First-principles data

With optB88-vdW//r2SCAN+rVV10, we obtain for (cyclopentadienyl)tris(dimethylamido)hafnium adsorbed on a full inhibitor layer of 1-octanethiol (bound by OctSH + OH* → C8H17S* + H2O; 4.2 per nm²), less one molecule per cell, on OH-terminated amorphous HfO$_2$ (6.7 OH nm⁻²) (lateral cell area: 1.19 nm²) (remark: not checked against measurements; one patch of a glass that a learned potential made) a molecular adsorption energy (negative if bound) of -1.21 eV.
Calculations on tetrakis(dimethylamido)hafnium adsorbed on a full inhibitor layer of (dimethylamino)dimethyl(3,3,3-trifluoropropyl)silane (bound by SiMe2(C2H4CF3)(NMe2) → SiC6H13NF3* + CH3*; 1.3 per nm²), less one molecule per cell, on bare W(110) (1.48 nm² cell) with rev-vdW-DF2//r2SCAN+rVV10 (remark: not checked against measurements) yield a molecular adsorption energy (negative if bound) of -2.42 eV.
Calculations on (cyclopentadienyl)tris(dimethylamido)hafnium adsorbed on a full inhibitor layer of CF3COOH (bound by CF3COOH + OH* → C2O2F3* + H2O; 3.4 per nm²), less one molecule per cell, on OH-terminated amorphous SiO$_2$ (4.1 OH nm⁻²) (lateral cell area: 1.45 nm²) with rev-vdW-DF2//r2SCAN+rVV10 (remark: not checked against measurements; one patch of a glass that a learned potential made; the slab has a lower form) yield a molecular adsorption energy (negative if bound) of -0.66 eV.
With RPBE//r2SCAN+rVV10, we obtain for H2 adsorbed on TiN(111) with a full layer of O in the places of the next N, and H on one O in three, carrying the product of O-H* + MoOF$_4$ → O-MoOF$_3$* + HF (lateral cell area: 0.93 nm²) (remark: not checked against measurements) a molecular adsorption energy (negative if bound) of -0.02 eV.
Calculations on tris(acetylacetonato)ruthenium adsorbed on a full inhibitor layer of acetic acid (bound by AcOH → C2H3O2* + ½ H2; 7.6 per nm²), less one molecule per cell, on clean Ru(0001) surface (lateral cell area: 1.57 nm²) with optB88-vdW//r2SCAN+rVV10 (remark: not checked against measurements) yield a molecular adsorption energy (negative if bound) of -1.38 eV.
Calculations on dichlorodimethylsilane adsorbed on clean Cu(111) surface (lateral cell area: 0.88 nm²) with rev-vdW-DF2//r2SCAN+rVV10 (remark: this method missed its lab check on desorption) yield a molecular adsorption energy (negative if bound) of -0.39 eV.
Calculations on Mo(CO)6 adsorbed on a full inhibitor layer of acetic acid (bound by AcOH → C2H3O* + O* + ½ H2; 3.9 per nm²) on clean Mo(110) surface (lateral cell area: 1.54 nm²) with rev-vdW-DF2//r2SCAN+rVV10 (remark: not checked against measurements) yield a molecular adsorption energy (negative if bound) of -0.45 eV.